At the r2SCAN level, intermetallic LaPdAl₄ (space group Cmcm) shows an elastic constant (C11) of 169 GPa, an elastic constant (C12) of 41.3 GPa, an elastic constant (C13) of 65.1 GPa, an elastic constant (C22) of 166 GPa, an elastic constant (C23) of 44.8 GPa and an elastic constant (C33) of 142 GPa.